BEEF-vdW predicts that Mn3Ag5 (P2/m) has a net magnetization of 0.00 μB/atom. LDA predicts that NbVI6 (P-31m) has a net magnetization of 0.37 μB/atom. r²SCAN gives ScMn6Al2Ge4 (P-6m2) (↑↓↑↓ spin stacking of (0001) planes) a net magnetization of 0.00 μB/atom. TASK predicts that CaFeOTe (P21/m) has a net magnetization of 0.00 μB/atom. LDA gives CoCu2 (P-3m1) (+1.5% equibiaxial strain in (0001)) a net magnetization of 0.48 μB/atom. optB88-vdW+SOC gives Mg3Co4Ga (P4/mmm) (in the Mg3Rh4Ga lattice) a net magnetization of 0.16 μB/atom. TM predicts that Hf2FeN (R3m) has a net magnetization of 0.32 μB/atom. TASK gives Ba2LaRuO6 (R-3) (+0.8% uniaxial strain along [1-100]) a net magnetization of 0.30 μB/atom. PBEsol+U+SOC gives YUO4 (P4/mmm) (+2.4% equibiaxial strain in (001)) a net magnetization of 0.12 μB/atom. PBEsol predicts that CoNiGa2 (P4/mmm) (P4/mmm configuration, 11% heteroatomic pairs) has a net magnetization of 0.04 μB/atom. optB88-vdW predicts that HfMnAu6 (C2/m) (+3.6% uniaxial strain along [010]) has a net magnetization of 0.52 μB/atom. PBEsol predicts that Ca3GdNP2 (Immm) has a net magnetization of 1.00 μB/atom.